Simulation summary

DFT (PBEsol) run on zirconium nickel phosphide ZrNi2P2 (I4/mmm) finished: electron-phonon resistivity at 300 K = 40.9 micro-ohm cm
r2SCAN meta-GGA run on ordered LiVSe2.5S0.5 (P1) finished: largest normal-mode wavenumber at the simulation cell's Brillouin-zone center = 547.9 cm^-1, excess enthalpy over a mechanical mixture of Cm LiVSe3 and Cm LiVS3 = 4.338 meV/atom
vdW-DF-cx run on tungsten telluride W3Te4 (P63/m) finished: V/N = 23.5 Å^3/atom
DFT (PBEsol) run on ordered In0.25Ga0.5Al0.25Sb (R3m) finished: bulk modulus B_0 = 49 GPa
DFT (PBEsol) run on GaAsO4 (gallium arsenate) (Cmmm) finished: transverse sound velocity v_t of the polycrystalline aggregate = 4.325 km/s, elastic-constant Debye temperature T_D = 673.0 K
DFT (PBEsol) run on NbTa2W3 intermetallic (P-3m1) finished: DOS near E_F (about ±0.2 eV) = 0.733 states/eV per atom, arithmetic mean of the Voigt and Reuss shear moduli = 78.13 GPa, Young's modulus E in the Hill approximation = 212.9 GPa, elastic stiffness constant C11 = 356.2 GPa, elastic stiffness constant C12 = 204.8 GPa, elastic stiffness constant C13 = 211.9 GPa
B1WC run on ordered Mg0.4Cd0.6Se0.6Te0.4 (R3m), -3.6% uniaxial strain along [0001] finished: calculated VBM–CBM gap = 1.31 eV
DFT (PBEsol) run on ordered Mg0.25Cd0.5Zn0.25Te (R3m) finished: elastic stiffness constant C13 = 27.95 GPa, elastic stiffness constant C33 = 71.03 GPa, elastic stiffness constant C44 = 12.45 GPa, isotropic Poisson ratio (VRH) = 0.341, polycrystalline longitudinal sound velocity = 3.394 km/s, transverse sound velocity v_t of the polycrystalline aggregate = 1.667 km/s
DFT (PBEsol) run on cadmium tin telluride Cd4SnTe5 (R3m) finished: hole conductivity effective mass (directional harmonic mean) = 0.585 m0
DFT (PBEsol) run on yttrium indium gallium nitride Y2In2GaN5 (R-3m), -2.25% biaxial strain in the (10-10) plane (remark: without LO-TO splitting) finished: highest-frequency Γ mode without LO–TO splitting = 597 cm^-1
DFT (PBEsol) run on cesium iridium telluride CsIrTe2 (P-3m1) (remark: doubtful: two programs disagree under PBEsol) finished: hole conductivity effective mass (directional harmonic mean) = 1.114 m0
r2SCAN meta-GGA run on wolframite indium niobate, at 4 GPa finished: lowest ω_opt(Γ) (< 0 if imaginary) = 122.2 cm^-1